Simulation summary

1. Ta2NbVC3 [Cm]: PET-OMat-S (machine-learned potential) volume 12.1 Å³ per atom
2. Hf2ZrS3Te3 [P3m1]: r2SCAN+rVV10 volume 26.4 Å³ per atom
3. Zr₃InN [Pm3̄m]: AM05 volume 18.0 Å³ per atom
4. IrCo₂GeSi₂ [Amm2]: r²SCAN (remark: doubtful) volume 12.2 Å³ per atom
5. Rb₂TlAs [Amm2]: SevenNet-0 (machine-learned potential) volume 41.6 Å³ per atom
6. Cd2HgS3 [Imm2]: MACE-MPA-0 (machine-learned potential) volume 26.6 Å³ per atom
7. Tl2SnF2Cl4 [C2/m], +1% biaxial strain in the (001) plane: r2SCAN+rVV10 volume 24.4 Å³ per atom
8. Fe₇Al [I4/mmm], (001) plane strained biaxially by +2.4%: MEAM (force field) volume 12.2 Å³ per atom